DFT results

1. monoclinic hafnium(IV) oxide in P21/c, No. 14, complex formed by a Mg substitutional on Hf and a S substitutional on O, charge -1, spin 1/2, on the O site with 3 Hf at a mean 2.08 Å, about C1 symmetry, nucleus: Hf with 6 O at 2.04 to 2.23 Å and 1 S at 2.75 Å, 2.75 Å from the atom with the most spin: DD-PBE0 on HSE06 geometries (remark: this charge is never the stable one; the isotropic part lacks core polarization) isotropic hyperfine coupling constant of ¹⁷⁷Hf 29.5 MHz, dipolar ¹⁷⁷Hf hyperfine coupling constant T (A∥ = a_iso + 2T) 5.83 MHz